{"compound": "Cu3Ga", "space_group": "Fm-3m", "method": "DFT-r2SCAN", "bulk modulus K [GPa]": 150}